First-principles data

formula & symmetry & system & theory & remark & result \\
\hline
gas-phase dissociative ionization e⁻ + W(O)Me2 → WMe2 + O⁺ + 2 e⁻ & - & - & PBE0-D3(BJ)//ωB97X-D3(BJ) & not checked against measurements; a ground state's spin is unsure & thermochemical onset at 0 K 21.28 eV \\
an extra Au atom in amorphous WN & - & relaxed from the largest voids, mean over sites & PBEsol on r²SCAN geometries & the same calculation in r2SCAN missed its lab check; a learned potential made the glass; the glass settled further at some sites; some hops end in hardly any well; single hops understate the barrier to diffusion & minimum migration energy for one hop 1.82 eV; formation energy of the saddle-point configuration of the lowest-barrier hop, with μ_Au = E(bulk Au) 2.69 eV \\
monoclinic P21/c Hf0.5Zr0.5O2 doped with 6.25% Ti on the cation sites & - & clamped to the polar phase's (001) plane at +1% biaxial strain, in its own lowest orientation, one quasi-random Hf15Zr15Ti2O64 cell & r²SCAN+rVV10 & - & Born effective charge Z* of Ti (average) 5.08 e; Born effective charge Z* of Hf (average) 5.20 e; Born effective charge Z* of Zr (average) 5.27 e; Born effective charge Z* of O (average) -2.61 e \\
cubic Rh (rhodium metal) & Fm-3m & substitutional Cu dopant & DFT (r2SCAN) & - & point-defect relaxation volume from a 216-site supercell calculation -1.6 Å³; nearest defect atom–Rh distance 2.68 angstrom; Bader net charge of the copper atom forming the defect 0.24 e \\
oxygen vacancy in TiN(111)/amorphous HfO2/TiN(111) capacitor stack with 5.2 nm⁻² of additional oxygen & - & 1.6 Å from the electrode's outer plane at interface 2, at a site bonded to 3 Hf + 3 Ti, 8.6×10¹³ per cm² & DFT (PBEsol) & one site in one model; the oxide holds a little charge at the Fermi level; only its sign was checked against measurements & electron Schottky barrier shift (positive if the effective work function rises) -0.12 eV \\
amorphous indium gallium zinc oxide with an atomic ratio of In:Ga:Zn = 1:2:1 & - & O atom (bonded to 1 In, 2 Ga and 1 Zn; 3.82 Å from the defect) at an O vacancy holding one H (charge +1; as H on metal; the missing O was bonded to 1 In, 1 Ga and 1 Zn; nearest metals Ga at 1.7 Å, Zn at 1.9 Å, In at 2.9 Å, Zn at 3.5 Å and Ga at 3.5 Å) & DFT (r2SCAN) & not checked against measurements; a learned potential made the glass; includes a lasting rearrangement of the glass; without the cell's charged background, about 0.2 eV higher per unit of positive charge; with the core hole its sign may differ & initial-state chemical shift of the O 1s binding energy from its mean in the defect-free film -0.04 eV; O 1s BE shift (initial state only, same atom, defective minus pristine) 0.06 eV \\
gas-phase dissociation B(OEt)2 → B(OEt) + OEt & - & - & CCSD(T)//ωB97X-D3(BJ) & not checked against measurements; a structure keeps a stray imaginary mode & bond dissociation energy at 0 K 3.55 eV \\
polar o-HfO2 with 3.12% of the cations replaced by Mg and 1.56% of the O sites left vacant as compensation & - & (111) film at +1% biaxial strain, one quasi-random Hf31MgO63 cell & DFT (LDA) & not checked against measurements & computed electronic band gap (counting any defect levels) 3.72 eV \\
wurtzite AlN & P63mc & interstitial Li, charge +1 & hybrid DFT (HSE06) & - & distance between Li and its 3 nearest N neighbours 1.92 angstrom; radial force constant kr between Li and each of its 3 nearest N neighbours 2.7 eV/Å²; distance between Li and its 3 nearest Al neighbours 2.23 angstrom; radial force constant kr between Li and each of its 3 nearest Al neighbours 5.5 eV/Å²; distance from Li to each of its 4th through 6th closest Al neighbors 2.35 angstrom; Li–Al stretching force constant for the 4th to 6th nearest Al atoms 4.1 eV/Å² \\
4-atom Ni nanocluster on the CH3-capped Si(111) surface, one CH3 per top Si atom & - & lowest form found, unreacted with the surface & HSE06+D3(BJ)//r²SCAN+rVV10 & the same calculation in r2SCAN+rVV10 missed its lab check; an atom lies within the surface; may include a change of the surface itself; includes the cost of raising sunken adatoms to the surface; the flat form isn't level & Eb/n relative to isolated adatoms (positive = attractive) -0.17 eV \\
IrAl & Pm-3m & free-standing 3.14 nm thick (100) film, 21 atomic layers, both faces Al-terminated & PBEsol on rescaled r²SCAN geometries & this method missed its lab check on elements' work functions & work function Φ 4.35 eV \\
[Ag(CN)3]²⁻ anion in water & - & trigonal planar, singlet, ligand bound by 3 C; ligand, in any protonation state: cyanide & ωB97M-V/SMD//B3LYP-D4 with no outer waters & - & Ag–C(ligand) Wiberg bond index 0.30 \\